DFT results

With r²SCAN, we obtain for La3AgSnS7 (space group P63) an elastic constant C11 of 103 GPa, an elastic constant C12 of 33.9 GPa, an elastic constant C13 of 48.6 GPa, an elastic constant C33 of 80.5 GPa and an elastic constant C44 of 33.6 GPa.
With r²SCAN, we obtain for ordered Ba₀.₂₅Sr₀.₇₅ZrO₃ (space group Pm) an elastic constant C44 of 89.7 GPa, an elastic constant C55 of 85.4 GPa, an elastic constant C66 of 86.3 GPa, an elastic constant C15 of -0.5 GPa, an elastic constant C25 of -4.0 GPa and an elastic constant C35 of -5.0 GPa.
Calculations on SD-Li₂PO₂N with r²SCAN yield an elastic constant C11 of 179 GPa, an elastic constant C12 of 42.8 GPa, an elastic constant C13 of 40.8 GPa, an elastic constant C22 of 183 GPa, an elastic constant C23 of 51.1 GPa and an elastic constant C33 of 230 GPa.
With r²SCAN, we obtain for CaScAlSiO6 (space group C2) an elastic constant C44 of 75.9 GPa, an elastic constant C55 of 47.7 GPa, an elastic constant C66 of 80.9 GPa, an elastic constant C15 of 19.9 GPa, an elastic constant C25 of 16.5 GPa and an elastic constant C35 of 31.6 GPa.
Calculations on IrSiS (space group P2₁) with r²SCAN yield an elastic constant C46 of -23.1 GPa.
Calculations on AgCuIn2S4 (space group I-4) with r²SCAN yield an elastic constant C16 of 0.7 GPa.
Calculations on Ga₂Mg₂SrN₄ (space group Cm) with r²SCAN yield an elastic constant C11 of 209 GPa, an elastic constant C12 of 68.5 GPa, an elastic constant C13 of 103 GPa, an elastic constant C22 of 265 GPa, an elastic constant C23 of 70.8 GPa and an elastic constant C33 of 209 GPa.
Calculations on NaNO2 (space group Imm2) with r²SCAN yield an elastic constant C11 of 37.3 GPa, an elastic constant C12 of 24.7 GPa, an elastic constant C13 of 11.7 GPa, an elastic constant C22 of 78.9 GPa, an elastic constant C23 of 15.0 GPa and an elastic constant C33 of 71.5 GPa.
Calculations on TiV3O8 (space group Cc) with r²SCAN+U and HSE06 yield an elastic constant C46 of -5.0 GPa.
With r²SCAN, we obtain for dehydrated natrolite (Al₂Na₂Si₃O₁₀) (space group C2) an elastic constant C11 of 64.9 GPa, an elastic constant C12 of 23.3 GPa, an elastic constant C13 of 31.5 GPa, an elastic constant C22 of 117 GPa, an elastic constant C23 of 19.3 GPa and an elastic constant C33 of 72.3 GPa.
With r²SCAN, we obtain for ordered FeSe₀.₅S₁.₅ (space group Pm) an elastic constant C44 of 97.1 GPa, an elastic constant C55 of 134 GPa, an elastic constant C66 of 136 GPa, an elastic constant C15 of 4.9 GPa, an elastic constant C25 of -0.8 GPa and an elastic constant C35 of -6.2 GPa.
With r²SCAN, we obtain for ordered Mg₀.₄Cd₀.₂Zn₀.₄S (space group I4̄m2) an elastic constant C11 of 108 GPa, an elastic constant C12 of 34.0 GPa, an elastic constant C13 of 57.2 GPa, an elastic constant C33 of 88.4 GPa, an elastic constant C44 of 32.8 GPa and an elastic constant C66 of 13.9 GPa.
With r²SCAN+U and HSE06, we obtain for CoCu₂YSr₂O₇ (space group Ima2) an elastic constant C44 of 67.4 GPa, an elastic constant C55 of 49.6 GPa and an elastic constant C66 of 51.0 GPa.
With r²SCAN+rVV10 and r²SCAN, we obtain for potassium monophosphide (space group P2₁2₁2₁) an elastic constant C44 of 8.6 GPa, an elastic constant C55 of 19.2 GPa and an elastic constant C66 of 6.1 GPa.
With r²SCAN, we obtain for wurtz-kesterite SnZnLi₂Se₄ an elastic constant C46 of -0.5 GPa.
With r²SCAN+rVV10 and r²SCAN, we obtain for Ag₃SbSe₂S₂ (space group C2) an elastic constant C44 of 14.2 GPa, an elastic constant C55 of 10.0 GPa, an elastic constant C66 of 19.9 GPa, an elastic constant C15 of -9.0 GPa, an elastic constant C25 of -1.9 GPa and an elastic constant C35 of 1.8 GPa.
Calculations on Mo₂CaO₇ (space group P2₁) with r²SCAN yield an elastic constant C44 of 5.2 GPa, an elastic constant C55 of 10.1 GPa, an elastic constant C66 of 12.3 GPa, an elastic constant C15 of 8.3 GPa, an elastic constant C25 of 5.0 GPa and an elastic constant C35 of -3.8 GPa.
Calculations on Ca3Gd4O9 (space group R3) with r²SCAN and HSE06 yield an elastic constant C15 of 4.0 GPa.
Calculations on CaNi₃C₄O₁₂ (space group R32) with r²SCAN+U and HSE06 yield an elastic constant C11 of 250 GPa, an elastic constant C12 of 123 GPa, an elastic constant C13 of 80.2 GPa, an elastic constant C33 of 150 GPa, an elastic constant C44 of 39.9 GPa and an elastic constant C14 of 24.8 GPa.
With r²SCAN+rVV10 and r²SCAN, we obtain for ordered Mg₀.₂Zn₀.₈Te (space group P3m1) an elastic constant C11 of 78.8 GPa, an elastic constant C12 of 36.4 GPa, an elastic constant C13 of 27.7 GPa, an elastic constant C33 of 97.1 GPa, an elastic constant C44 of 16.3 GPa and an elastic constant C14 of 0.2 GPa.
Calculations on Ca₃GeSe₄ (space group Pmm2) with r²SCAN+rVV10 and r²SCAN yield an elastic constant C44 of 22.7 GPa, an elastic constant C55 of 46.3 GPa and an elastic constant C66 of 24.8 GPa.
Calculations on mullite-type Al₅O₉B with r²SCAN yield an elastic constant C44 of 84.3 GPa, an elastic constant C55 of 102 GPa and an elastic constant C66 of 81.7 GPa.
With r²SCAN, we obtain for PdAg₃F₇ (space group Cm) an elastic constant C46 of -5.2 GPa.
Calculations on Ga₄SrO₇ (space group Pmn2₁) with r²SCAN yield an elastic constant C11 of 88.0 GPa, an elastic constant C12 of 23.7 GPa, an elastic constant C13 of 17.2 GPa, an elastic constant C22 of 71.3 GPa, an elastic constant C23 of 13.4 GPa and an elastic constant C33 of 69.4 GPa.
With r²SCAN+rVV10 and r²SCAN, we obtain for SnHgAg₂S₄ (space group Pmn2₁) an elastic constant C11 of 73.6 GPa, an elastic constant C12 of 49.0 GPa, an elastic constant C13 of 44.6 GPa, an elastic constant C22 of 75.1 GPa, an elastic constant C23 of 52.1 GPa and an elastic constant C33 of 95.3 GPa.
With r²SCAN+U and HSE06, we obtain for Cu₈Fe₂O₂₁P₄ (space group C2) an elastic constant C46 of -3.7 GPa.
With r²SCAN, we obtain for lanthanum calcium oxyborate (space group Cm) an elastic constant C44 of 33.0 GPa, an elastic constant C55 of 40.3 GPa, an elastic constant C66 of 48.8 GPa, an elastic constant C15 of -2.1 GPa, an elastic constant C25 of 1.0 GPa and an elastic constant C35 of 5.6 GPa.
Calculations on Al₂Cs₂As₂O₇ (space group Imm2) with r²SCAN yield an elastic constant C44 of 11.8 GPa, an elastic constant C55 of 30.8 GPa and an elastic constant C66 of 18.7 GPa.
Calculations on CdSiAsP (space group Cc) with r²SCAN yield an elastic constant C44 of 52.4 GPa, an elastic constant C55 of 52.6 GPa, an elastic constant C66 of 31.1 GPa, an elastic constant C15 of -1.2 GPa, an elastic constant C25 of 1.2 GPa and an elastic constant C35 of -1.2 GPa.
Calculations on niocalite NbCa₇Si₄O₁₇F with r²SCAN yield an elastic constant C11 of 197 GPa, an elastic constant C12 of 71.0 GPa, an elastic constant C13 of 61.8 GPa, an elastic constant C22 of 176 GPa, an elastic constant C23 of 63.0 GPa and an elastic constant C33 of 160 GPa.
With r²SCAN+rVV10 and r²SCAN, we obtain for Ag2In2SeS3 (space group C2) an elastic constant C11 of 77.9 GPa, an elastic constant C12 of 53.4 GPa, an elastic constant C13 of 47.2 GPa, an elastic constant C22 of 67.1 GPa, an elastic constant C23 of 53.9 GPa and an elastic constant C33 of 76.8 GPa.
Calculations on AlIn₂ScO₆ (space group R3) with r²SCAN yield an elastic constant C15 of 12.6 GPa.